Task: estimate the harmonic transition-state theory on r²SCAN+rVV10//rev-vdW-DF2 result for the reaction MoO2(acac)2* → MoO2(acac)* + acac* on Mo(110) precovered with 11.4 Si per nm² (1.75 nm² cell, acac: acetylacetonate) (remark: the same calculation in rev-vdW-DF2 missed its lab check on clean surfaces' barriers; the barrier may be too high, as the path starts above the reactants' lowest state; DFT didn't follow the whole path; may be too fast, as any rise to the separated fragments isn't counted).
Answer: log10 of the forward rate constant in s⁻¹ (200 °C) 2.0, log10 of the forward rate constant in s⁻¹ (300 °C) 3.7, log10 of the forward rate constant in s⁻¹ (400 °C) 5.0 and log10 of the reaction probability per collision from the gas (300 °C) 0.0

Task: estimate the harmonic transition-state theory on RPBE//rev-vdW-DF2 result for the loss of one O atom from adsorbed CHC(CF3)(O)O to the Ir(100) surface, leaving CHC(CF3)O* and O* (remark: the barrier may be too low, as DFT didn't follow the whole path).
Answer: log10 of the forward rate constant in s⁻¹ (200 °C) 12.2, log10 of the forward rate constant in s⁻¹ (300 °C) 12.4, log10 of the forward rate constant in s⁻¹ (400 °C) 12.5 and log10 of the backward rate constant in s⁻¹ (300 °C, per site at unit coverages) 6.9

Q: What does harmonic transition-state theory on r²SCAN+rVV10//rev-vdW-DF2 give for HCOOH(a) → CHOH(a) + O(a) on the Rh(111) surface with a preadsorbed fluorine density of 9.9 atoms/nm² (A = 1.01 nm²) (remark: the same calculation in rev-vdW-DF2 missed its lab check on clean surfaces' barriers; the barrier may be too high, as the path starts above the reactants' lowest state; only an estimate, as no saddle converged; the slab's lower magnetic state isn't used)?
A: The log10 of the forward rate constant in s⁻¹ (200 °C) is -14.7, the log10 of the forward rate constant in s⁻¹ (300 °C) is -10.0, the log10 of the forward rate constant in s⁻¹ (400 °C) is -6.6, the log10 of the backward rate constant in s⁻¹ (300 °C, per site at unit coverages) is -3.1 and the log10 of the reaction probability per collision from the gas (300 °C, if the layer doesn't block it) is -13.1.

Q: What does harmonic transition-state theory on rev-vdW-DF2 give for the reaction Ru(dmpd)2* → Ru(dmpd)* + dmpd* on Ru(0001) precovered with 5.0 O per nm² (1.59 nm² cell, dmpd: 2,4-dimethylpentadienyl) (remark: this method missed its lab check on clean surfaces' barriers; DFT didn't follow the whole path; may be too fast, as any rise to the separated fragments isn't counted)?
A: The log10 of the forward rate constant in s⁻¹ (200 °C) is 7.1, the log10 of the forward rate constant in s⁻¹ (300 °C) is 8.0 and the log10 of the forward rate constant in s⁻¹ (400 °C) is 8.7.